Calculated properties

Q: What does r2SCAN give for IrPd₄In₅ in P4/mmm, #123?
A: The nearest-neighbour bond length d(Ir–In) is 2.82 Å and the nearest-neighbour bond length d(Pd–In) is 2.82 Å.

Q: What does r2SCAN give for TaRu in Cmmm, #65?
A: The nearest-neighbour bond length d(Ta–Ru) is 2.70 Å.

Task: estimate the r2SCAN result for Y₄CoBi in C2/c, #15.
Answer: nearest-neighbour bond length d(Y–Co) 2.84 Å and nearest-neighbour bond length d(Y–Bi) 3.22 Å

Q: What does r²SCAN+rVV10 give for NbPtSe₄ in Cm, #8?
A: The nearest-neighbour bond length d(Nb–Se) is 2.46 Å and the nearest-neighbour bond length d(Pt–Se) is 2.52 Å.

Q: What does r2SCAN give for Mg3BiN in C2/m?
A: The nearest-neighbour bond length d(Mg–N) is 2.09 Å and the nearest-neighbour bond length d(Mg–Bi) is 2.97 Å.

Task: estimate the r²SCAN+rVV10 result for Ca₃InBi₂N in Immm, #71.
Answer: nearest-neighbour bond length d(In–N) 2.33 Å, nearest-neighbour bond length d(Ca–N) 2.38 Å and nearest-neighbour bond length d(Ca–Bi) 3.26 Å

Task: estimate the r2SCAN result for Cs₂Mo₁₅S₁₉ in R3̄c, #167.
Answer: nearest-neighbour bond length d(Mo–S) 2.40 Å and nearest-neighbour bond length d(Cs–S) 3.33 Å

Q: What does r²SCAN+rVV10 give for K3CaCe2S6 in C2/m?
A: The nearest-neighbour bond length d(Ce–S) is 2.79 Å, the nearest-neighbour bond length d(Ca–S) is 2.86 Å and the nearest-neighbour bond length d(K–S) is 3.16 Å.

Task: estimate the r²SCAN+rVV10 result for TlTe₂S₄ in C2, #5.
Answer: nearest-neighbour bond length d(Te–S) 2.32 Å and nearest-neighbour bond length d(Tl–S) 2.88 Å

Task: estimate the r2SCAN result for MgPd₂Zn in P4/mmm, #123.
Answer: nearest-neighbour bond length d(Mg–Pd) 2.68 Å and nearest-neighbour bond length d(Pd–Zn) 2.68 Å

Q: What does r2SCAN give for Y₂Ir₃Al₅ in Cmc2₁, #36?
A: The nearest-neighbour bond length d(Ir–Al) is 2.51 Å and the nearest-neighbour bond length d(Y–Ir) is 2.73 Å.

Task: estimate the r²SCAN+rVV10 result for AgTe₂Se in I4mm, #107.
Answer: nearest-neighbour bond length d(Ag–Se) 2.86 Å and Te–Te nearest-neighbor distance 2.89 Å

Q: What does r2SCAN give for Hf6Sn2C in Fm-3m?
A: The nearest-neighbour bond length d(Hf–C) is 2.28 Å and the nearest-neighbour bond length d(Hf–Sn) is 3.15 Å.

Task: estimate the r2SCAN result for HfTa₅ in Cmmm, #65.
Answer: Ta–Ta nearest-neighbor distance 2.82 Å and nearest-neighbour bond length d(Hf–Ta) 2.93 Å

Task: estimate the r2SCAN result for Ta4C2SbAs in P-6m2.
Answer: nearest-neighbour bond length d(Ta–C) 2.21 Å, nearest-neighbour bond length d(Ta–As) 2.66 Å and nearest-neighbour bond length d(Ta–Sb) 2.89 Å

Task: estimate the r2SCAN result for BaCaPt₂Sn₂ in P3̄m1, #164.
Answer: nearest-neighbour bond length d(Pt–Sn) 2.74 Å, nearest-neighbour bond length d(Ca–Pt) 3.11 Å and nearest-neighbour bond length d(Ba–Sn) 3.68 Å

Q: What does r2SCAN give for Rh₂Pt₆Zn in P4₂/mnm, #136?
A: The nearest-neighbour bond length d(Rh–Pt) is 2.70 Å and the nearest-neighbour bond length d(Pt–Zn) is 2.71 Å.

Task: estimate the r2SCAN result for HoPdIn in P6̄2m, #189.
Answer: nearest-neighbour bond length d(Pd–In) 2.75 Å and nearest-neighbour bond length d(Ho–Pd) 2.99 Å

Q: What does r²SCAN+rVV10 give for BaAg₂SiTeS₃ in P1, #1?
A: The nearest-neighbour bond length d(Si–S) is 2.12 Å, the nearest-neighbour bond length d(Ag–S) is 2.46 Å, the nearest-neighbour bond length d(Si–Te) is 2.53 Å and the nearest-neighbour bond length d(Ba–S) is 3.27 Å.

Task: estimate the r²SCAN+rVV10 result for Rb3SiTe3 in C2/m.
Answer: Si–Si nearest-neighbor distance 2.42 Å, nearest-neighbour bond length d(Si–Te) 2.52 Å and nearest-neighbour bond length d(Rb–Te) 3.56 Å

Task: estimate the r²SCAN+rVV10 result for Hg₃Tl₆SeS₂ in C2/m, #12.
Answer: nearest-neighbour bond length d(Tl–S) 2.91 Å, nearest-neighbour bond length d(Tl–Se) 3.00 Å and nearest-neighbour bond length d(Hg–Tl) 3.21 Å

Q: What does r2SCAN give for CrCmOTe₂ in C2/m, #12?
A: The nearest-neighbour bond length d(Cr–O) is 2.06 Å, the minimum Cm–O interatomic distance is 2.35 Å and the nearest-neighbour bond length d(Cr–Te) is 2.69 Å.

Task: estimate the r2SCAN result for Ba3Ni4As4 in Pmmm.
Answer: nearest-neighbour bond length d(Ni–As) 2.32 Å and nearest-neighbour bond length d(Ba–Ni) 3.25 Å

Task: estimate the r2SCAN result for Sr2CaF7 in C2/m.
Answer: nearest-neighbour bond length d(Ca–F) 2.30 Å, F–F nearest-neighbor distance 2.43 Å and nearest-neighbour bond length d(Sr–F) 2.48 Å

Q: What does r²SCAN+rVV10 give for SrZrSb₂ in R3̄m, #166?
A: The nearest-neighbour bond length d(Zr–Sb) is 2.96 Å and the nearest-neighbour bond length d(Sr–Sb) is 3.28 Å.

Q: What does r²SCAN+rVV10 give for Sr3GeN in Pm-3m?
A: The nearest-neighbour bond length d(Sr–N) is 2.56 Å and the nearest-neighbour bond length d(Sr–Ge) is 3.63 Å.

Q: What does r2SCAN give for Ca₃Pd₄Si₂ in C2/m, #12?
A: The nearest-neighbour bond length d(Pd–Si) is 2.48 Å and the nearest-neighbour bond length d(Ca–Pd) is 2.97 Å.

Q: What does r²SCAN+rVV10 give for Li₃PaI₇ in Cm, #8?
A: The nearest-neighbour bond length d(Li–I) is 2.66 Å and the nearest-neighbour bond length d(Pa–I) is 2.99 Å.

Task: estimate the r2SCAN result for La₂WO₄(TeO₃)₂ in C2/c, #15.
Answer: nearest-neighbour bond length d(W–O) 1.79 Å, nearest-neighbour bond length d(Te–O) 1.88 Å and nearest-neighbour bond length d(La–O) 2.43 Å

Q: What does r2SCAN give for Y₅NiIn₂ in Pbam, #55?
A: The nearest-neighbour bond length d(Y–Ni) is 2.70 Å and the nearest-neighbour bond length d(Y–In) is 3.17 Å.

Task: estimate the r²SCAN+rVV10 result for Rb₂SrCdI₆ in R3̄, #148.
Answer: nearest-neighbour bond length d(Cd–I) 2.98 Å, nearest-neighbour bond length d(Sr–I) 3.24 Å and nearest-neighbour bond length d(Rb–I) 3.62 Å

Q: What does r²SCAN+U give for Li₂Cu₂O(SO₄)₂ in P4₂/m, #84?
A: The nearest-neighbour bond length d(S–O) is 1.46 Å, the nearest-neighbour bond length d(Li–O) is 1.90 Å and the nearest-neighbour bond length d(Cu–O) is 1.93 Å.